| crystal | space group | system | theory | remark | surface energy per unit area [J/m^2] |
|---|---|---|---|---|---|
| tetragonal ordered Mg0.2Hg0.8S0.2Te0.8 | #119 | (100) surface, 4.5 Å film | PET-OMAD-S (machine-learned potential) | - | 0.17 |
| RuRh2Co2Al5 | Cm | (010) surface, 4.1 Å film | DFT (PBEsol) | - | 2.46 |
| orthorhombic Ta5Ru6Cu | #71 | (001) surface, 13.1 Å film | hybrid DFT (HSE06) | doubtful: it includes the strain energy of another functional's geometry | 2.75 |
| monoclinic ZrNbNO3 | #4 | (100) surface, 10.0 Å film | OFR2 | doubtful: it includes the strain energy of another functional's geometry | 1.34 |
| orthorhombic LaYIrGa | #38 | (010) surface, 6.2 Å film | BLYP | doubtful: it includes the strain energy of another functional's geometry | 0.85 |
| tetragonal EuC2 (europium dicarbide) | #139 | (100) surface, 7.6 Å film | DFT (PBEsol) | - | 1.08 |
| orthorhombic HgGeSe | #31 | (110) surface, 9.9 Å film | DFT (r2SCAN) | doubtful: it includes the strain energy of another functional's geometry | 0.24 |
| SrCa2Te3 | Immm | (010) surface, 6.4 Å film | SevenNet-0 (machine-learned potential) | - | 0.24 |